First-principles data

| Crystal | Symmetry | Case | Functional | Photoluminescence linewidth at 300 K for recombination of a conduction-band electron with the defect in charge state +1 [eV] |
|---|---|---|---|---|
| ordered Cd₀.₇₅Zn₀.₂₅Te | I4̄2m | tellurium interstitial | r2SCAN+rVV10 with HSE06 band edges | 0.23 |